First-principles data

With optB88-vdW, we obtain for rubidium hexafluorotantalate(V) [Cmme] (under 2.5 GPa pressure) (remark: doubtful) a mean electron effective mass of 9.03 electron masses.

Calculations on C6H4ClN3 [P-1] (at 1 GPa) with optPBE-vdW (remark: doubtful) yield a mean electron effective mass of 3.59 electron masses.

With MS-PBEl, we obtain for Sr2Ca2Sb2S [I4/mmm] (under +6.75% shear between [001] and [110]) a mean electron effective mass of 0.29 electron masses.

With HSE06 hybrid DFT, we obtain for MgPb3S4 [C2/m] (biaxially strained by +1% in the (001) plane) a mean electron effective mass of 0.26 electron masses.

Calculations on Cs3Nb2S11 [C2/c] with r2SCAN meta-GGA (remark: doubtful: the differences between the cells may be largely numerical noise or rounding) yield a mean electron effective mass of 3.97 electron masses.

Calculations on C10H22MnN4O16P4 [P-1] (under 5 GPa pressure) with SOGGA (remark: doubtful) yield a mean electron effective mass of 4.89 electron masses.

With r2SCAN+D3(BJ), we obtain for C7H3F2N [P21/m] a mean electron effective mass of 2.46 electron masses.

Calculations on 3R-CuCNS (+1.6% [11-20] uniaxial strain, lateral dimensions fixed) with WC yield a mean electron effective mass of 0.51 electron masses.